We ran SCAN+rVV10 on a neutral S vacancy (site 2 of 2) in ordered PbS<sub>0.5</sub>Se<sub>0.375</sub>Te<sub>0.125</sub> (space group P-1) (32-atom supercell, referenced to the pure elements) (remark: doubtful: it includes the strain energy of another functional's geometry) and found that its ΔE<sub>f</sub> is 2.4 eV.
When a neutral C vacancy (site 2 of 5) in Nb2Si3C5 (space group P3m1) (40-atom cell, from the pure elements) is calculated with r²SCAN+rVV10, the ΔE<sub>f</sub> is 1.9 eV.
When neutral antisite Cu on the La sublattice in La<sub>2</sub>PdCu<sub>3</sub>Ge<sub>4</sub> (space group P-4m2) (30-atom supercell, referenced to the pure elements) is calculated with r2SCAN meta-GGA, the ΔE<sub>f</sub> is 4.8 eV.
When a neutral Al vacancy (site 3 of 3) in InGa<sub>2</sub>Al<sub>3</sub>P<sub>6</sub> (space group P3m1) (48-atom supercell, referenced to the pure elements) is calculated with DFT (PBEsol), the ΔE<sub>f</sub> is 4.5 eV.
When neutral antisite Ta on the Sb sublattice in Ti<sub>2</sub>TaSb (space group P4<sub>2</sub>/mmc) (32-atom supercell, referenced to the pure elements) is calculated with PET-MAD-S 1.6 (machine-learned potential), the ΔE<sub>f</sub> is 1.3 eV.
We ran DFT (PBEsol) on a neutral Sn-on-Si antisite (site 9 of 10) in SnGe3Si10 (space group R3m) (42-atom cell, from the pure elements) and found that its ΔE<sub>f</sub> is 0.3 eV.
When a neutral Ir-on-Ti antisite in LaTi2Ir2 (space group I4/mmm) (25-atom cell, from the pure elements) is calculated with MACE-MPA-0 (machine-learned potential), the ΔE<sub>f</sub> is 0.7 eV.
When a neutral Mg vacancy in MgZrPdAg (space group F-43m) (32-atom supercell, referenced to the pure elements) is calculated with DFT (PBEsol), the ΔE<sub>f</sub> is 2.4 eV.
When neutral antisite Mg on the Zn sublattice in Mg<sub>6</sub>ZnGa (space group C2/m) (32-atom supercell, referenced to the pure elements) is calculated with vdW-DF-cx (remark: doubtful: it includes the strain energy of another functional's geometry), the ΔE<sub>f</sub> is 0.1 eV.
When a neutral W vacancy (next to 4 Se and 2 Te) in ordered TaWSe<sub>3.5</sub>Te<sub>0.5</sub> (space group Pm) (24-atom supercell, referenced to the pure elements) is calculated with r²SCAN+rVV10, the ΔE<sub>f</sub> is 2.5 eV.
When neutral antisite In on the Mg sublattice (next to 12 Mg) in Mg<sub>7</sub>In (space group C2/m) (indium-rich, 32 atoms/cell) is calculated with DFT (PBEsol), the ΔE<sub>f</sub> is -0.4 eV.
When a neutral Sn-on-Hf antisite (14-fold site) in Hf5Sn4 (space group P63/mcm) (36-atom cell, Hf-rich) is calculated with PET-OMAD-S (machine-learned potential), the ΔE<sub>f</sub> is 2.7 eV.